First-principles data

CuAu-ordered Ga$_{0.5}$Al$_{0.5}$As, Si at an interstitial site, ordered phase of the alloy / r2SCAN with HSE06 band edges (remark: a lower state may be missing; a charge may not be stable) / lowest stable charge state -2 e
cubic scandium oxide [Ia$\bar{3}$], Rh replacing Sc, at the 8a Wyckoff position with 6 O nearest neighbours, average distance 2.12 Å / HSE06 (remark: a charge may not be stable; a further charge may be stable) / lowest stable charge state -4 e
tellurobismuthite (bismuth telluride), Ti at an interstitial site / r2SCAN+rVV10 with HSE06 band edges (remark: a lower state may be missing; a further charge may be stable; this method missed its lab check) / lowest stable charge state 1 e
wurtzite BeO [P63mc], Rh on Be's site / HSE06 / lowest stable charge state -3 e
zircon-type hafnium silicate, Nb replacing Si / r2SCAN with HSE06 band edges (remark: a further charge may be stable; the carriers may be the host's own; a charge may not be stable; this method missed its lab check) / lowest stable charge state -5 e
tetragonal ordered Mg$_{0.5}$Zn$_{0.5}$Se [P$\bar{4}$m2], vanadium replacing Mg, ordered phase of the alloy / r2SCAN+rVV10 with HSE06 band edges (remark: this method missed its lab check) / lowest stable charge state 0.00 e
YAG (YAG) [Ia$\bar{3}$d], Ce replacing Al, at the 16a Wyckoff position with 6 O nearest neighbours, average distance 1.92 Å / HSE06 (remark: a charge may not be stable; the carriers may be the host's own; not checked against measurements) / lowest stable charge state -1 e
As2Se3 [C2/m], interstitial Al / HSE06 (remark: a lower state may be missing; this method missed its lab check) / lowest stable charge state 0.00 e
Aurivillius-phase strontium bismuth tantalate [Cmc2$_{1}$], Y replacing Bi / r2SCAN with HSE06 band edges / lowest stable charge state 0.00 e
rhombohedral ordered PbZr$_{0.5}$Ti$_{0.5}$O$_{3}$ [R3m], Fe replacing Pb, at the 3a Wyckoff position with 9 O nearest neighbours, average distance 2.77 Å / r2SCAN with HSE06 band edges (remark: a lower state may be missing; the carriers may be the host's own; a charge may not be stable; this method missed its lab check) / lowest stable charge state -2 e
cubic ordered ZnSe$_{0.25}$S$_{0.75}$ [P$\bar{4}$3m], O at an interstitial site, ordered phase of the alloy / HSE06 (remark: a lower state may be missing; this method missed its lab check) / lowest stable charge state -2 e
AlSb [F-43m], Bi on Al's site / HSE06 / lowest stable charge state 0.00 e